DFT results

r2SCAN+rVV10 gives a neutral P atom on As's site in bare InAs(111)B surface in its (2×2) phase (surface supercell of 1.92 nm²) (remark: this method missed its lab check) a ΔE_seg from layer 5 to an adatom position (negative values favour segregation) of 0.14 eV, a segregation energy from the fifth atomic layer to a top-layer site that bears an adatom (negative if favourable) of 0.02 eV, a segregation energy from the fifth atomic layer to a threefold site in the top atomic layer (negative if favorable) of 0.17 eV and an energy change on moving the solute from the fifth to the third atomic layer (negative if favourable) of -0.07 eV.